Computed values

r2SCAN+rVV10 run on substrate-free ZrO2 film 6 cation layers thick, cut parallel to the (001) plane of the monoclinic P21/c crystal, bare (remark: not checked against measurements) finished: mean metal–ligand bond distance ⟨d⟩ in metal layer 1 numbered from the surface and averaged over the two faces = 2.067 Å, mean metal–ligand bond distance ⟨d⟩ in metal layer 2 numbered from the surface and averaged over the two faces = 2.129 Å, mean metal–ligand bond distance ⟨d⟩ in metal layer 3 numbered from the surface and averaged over the two faces = 2.137 Å
ωB97X-D3(BJ) run on gaseous NbO2Br, name: bromodioxoniobium finished: zero-point vibrational energy = 0.186 eV
ωB97X-D3(BJ) run on gaseous Al(OAc)3⁺, doublet, rearranged, cation of: tris(acetato)aluminium finished: zero-point vibrational energy = 4.249 eV
DFT-PBEsol run on rutile TiO2 with 2 Al_Ti and 1 V_O per 8-f.u. cell, lowest arrangement found, (100) film at -1% biaxial strain, space group P1 (remark: not checked against measurements) finished: min. optical phonon freq. at Γ (23 atoms/cell, no NAC) = 99 cm⁻¹, highest Γ-point optical phonon frequency (23-atom cell, without LO-TO splitting) = 858 cm⁻¹
DFT-HSE06 run on indium gallium zinc oxide (P2/m, no. 10), Co_Ga, with its cations ordered, in its lowest form at each charge (remark: the spin is unsure; the supercell may bias an open shell's anisotropy; not checked against measurements) finished: formation energy shift per percent of tensile biaxial (001) strain, q = +1, at EF = EV = -3 meV/%, first derivative of the defect formation energy with respect to tensile strain, [100] uniaxial stress, q = +1, Fermi level pinned at the top of the valence band = -13 meV/%
PBEsol on rescaled r2SCAN geometries run on Mo2C (Pbcn), neutral C vacancy, removed C referred to the pure element (remark: not checked against measurements) finished: defect formation energy = 1.08 eV
r2SCAN+rVV10 run on low-density amorphous SiO2, one He atom, at one cell's lowest site, centred 3.11 Å from the nearest atom of the undisturbed glass, closest contact He to O 3.12 Å, at rest (remark: the glass is a bond-switching model) finished: Bader effective charge of helium = -0.01 e, largest atomic displacement u_max (glass atoms only) = 0.01 Å, glass strain energy = 0.00 eV
ωB97M-V/SMD//B3LYP-D4 run on oxidative reaction of CH3C(O)OOH with the Si–Si linkage of the silicon model cluster Si(SiH3)(OH)2–SiH3 in aqueous medium, 3 further explicit waters, etchant at 1 mol/L, multistep oxidation (remark: this method missed its lab check) finished: Gibbs free energy of the reactant complex relative to the separated reactants at 25 °C = 12.1 kJ/mol, G_rel of the 1st TS (Si–O formation with 3-fold H transfer, 25 °C, separated reactants as reference) = 71.7 kJ/mol, relative Gibbs energy of the intermediate adduct (25 °C, separated reactants taken as zero) = 45.1 kJ/mol, Gibbs energy of the second transition state relative to the separated reactants (2 Si-O bonds form, Si-Si breaks and O-O breaks, 25 °C) = 76.2 kJ/mol, relative Gibbs energy of the post-reaction complex (25 °C, separated reactants as zero) = -536.7 kJ/mol